L12 Cu3Ag (Pm-3m, No. 221) by r2SCAN+rVV10 → magnetic moment 0.00 μB/atom
LiAlSn2F12 (P-1) by DFT-r2SCAN → magnetic moment 0.00 μB/atom
Ti2V3Ru2Cd3 (P4/mmm, No. 123) by DFT-r2SCAN (remark: the magnetic order is undecided) → magnetic moment 0.00 μB/atom
PbTe23S11O80(SO4) (P1, No. 1) by r2SCAN+rVV10 → magnetic moment 0.00 μB/atom